Calculations on the (100) LaRu2SiAs surface in No. 107 (slab thickness = 12.6 Å) with SG4 yield an electronic DOS in a window of about ±0.2 eV centered on the Fermi energy of 0.500 states/eV per atom. With vdW-DF3-opt1, we obtain for the (001) Rh5CuAl6 surface in No. 71 (slab thickness = 12.8 Å) an electronic DOS in a window of about ±0.2 eV centered on the Fermi energy of 0.382 states/eV per atom. With r2SCAN, we obtain for the (110) simple cubic Po surface (slab thickness = 11.7 Å) (remark: doubtful) an electronic DOS in a window of about ±0.2 eV centered on the Fermi energy of 0.516 states/eV per atom. Calculations on ZrRuPdGa in I-4m2 with v2-sregTM yield an electronic DOS in a window of about ±0.2 eV centered on the Fermi energy of 0.300 states/eV per atom and an average band velocity magnitude at EF of 6.291 10⁵ m/s.